W₃MoSi₈ in No. 10, neutral missing Si atom (VSi) (site 1 of 4), 24-atom simulation cell, with respect to the elemental phases | PET-OMat-S (machine-learned potential) | ΔE_f: 2.33 eV
(110) zinc-blende ZnS surface in No. 216, 11.4 Å thick | DFT (PBE) (remark: doubtful: it includes the strain energy of another functional's geometry) | specific surface energy: 0.41 J/m^2
La2OS2 in Pnma, (010) surface, 6.1 Å film | PBE+D3(BJ) | E_vac − E_VBM: 4.67 eV
rock-salt scandium arsenide, neutral Sc on the As site (ScAs), 32-atom simulation cell, As-rich chemical potentials | DFT-LDA (remark: doubtful: it includes the strain energy of another functional's geometry) | ΔE_f: 7.63 eV